{"compound": "Mo2CuAl", "space_group": "I4/mmm", "method": "BLYP", "density of states within about 0.2 eV of the Fermi energy [states/eV per atom]": 0.573, "average Fermi velocity [10⁵ m/s]": 5.130}
{"compound": "BaNa2Mg", "space_group": "Fm-3m", "system": "at the lattice parameters of BaCa2Mg", "method": "DFT-HSE06", "calculated band gap [eV]": 0.00}
{"compound": "CsClF6", "space_group": "R-3m", "method": "DFT-HSE06", "remark": "without LO-TO splitting", "ω_max(Γ) [1/cm]": 613}
{"compound": "Li2TlAsI6", "space_group": "R-3", "method": "DFT-HSE06", "calculated smallest direct gap [eV]": 2.689}
{"compound": "W3Mo3Al2", "space_group": "R32", "method": "DFT-HSE06", "average volume per atom [Å^3/atom]": 15.1}
{"compound": "Nb8Ag", "space_group": "I4/mmm", "system": "biaxially strained by -1% in the (001) plane", "method": "PBEsol+DMFT", "largest local d moment surviving at long times in the paramagnet [μB]": 0.133, "highest instantaneous on-site magnetic moment of the d electrons [μB]": 1.755, "quasi-particle mass in units of the bare band mass": 1.116}
{"compound": "Ga3AlPAs3", "space_group": "R3m", "system": "under an applied pressure of 2 GPa", "method": "DFT-HSE06", "calculated band gap [eV]": 2.01}
{"compound": "Hf3Ti3In2", "space_group": "C222", "method": "vdW-DF3-opt1", "average volume per atom [Å^3/atom]": 19.4}
{"compound": "MoGe2C3", "space_group": "P3m1", "system": "at the lattice parameters of MoSi2C3", "method": "DFT-r2SCAN", "density of states within about 0.2 eV of the Fermi energy [states/eV per atom]": 0.176}
{"compound": "CsRbCu4V2S8", "space_group": "Pm", "method": "DFT-PBEsol", "remark": "doubtful", "hole conductivity effective mass (directional harmonic mean) [m0]": 1.202}
{"compound": "Na2AlGaS4", "space_group": "I-4", "method": "DFT (LDA)", "total (electronic + ionic) dielectric constant": 8.1}
{"compound": "InAl4P3As2", "space_group": "Imm2", "method": "DFT (LDA)", "formation energy per atom [eV/atom]": -0.50}
{"compound": "Ba2LaRuO6", "space_group": "P-1", "system": "biaxially strained by +1% in the (100) plane, cell otherwise fixed", "method": "MACE-MPA-0+D3(BJ) (machine-learned potential)", "remark": "not the ground state", "ΔE vs. the undeformed cell [meV/atom]": 2.680, "mean biaxial stress (tension positive) [GPa]": 2.641}
{"compound": "MgZnO2", "space_group": "P4/nmm", "system": "under an applied pressure of 4.5 GPa", "method": "HSE06+BSE", "index of refraction at 589 nm (excitons included)": 1.984}
{"compound": "MgY3O", "space_group": "Pm-3m", "method": "MACE-MPA-0 (machine-learned potential)", "formation energy per atom [eV/atom]": -1.26}
{"compound": "BiGaO3", "space_group": "Pmc21", "method": "DFT-PBEsol", "average volume per atom [Å^3/atom]": 12.8}